Calculated properties

Crystal, Space group, Method, Remark, Energy of formation [eV per atom]
YScCuIn, F-43m, DFT-LDA, doubtful: it includes the strain energy of another functional's geometry, -0.31
Nb₂FeBa₃O₉, P3̄m1, DFT (PBEsol), -, -2.77
FeInBaF₆, P3m1, DFT (r2SCAN), -, -2.97
V₃Ta₂HfN₆, P6̄m2, DFT (PBEsol), -, -1.28
CdPtMg₂Sr, I4mm, OFR2, -, -0.50
Cu₂Mg₂Ba₃As₄, P3̄m1, DFT-LDA, doubtful: it includes the strain energy of another functional's geometry, -0.84
VP₄, C2/m, DFT-LDA, -, -0.43
CaBaF₄, Cmcm, DFT (PBEsol), -, -3.82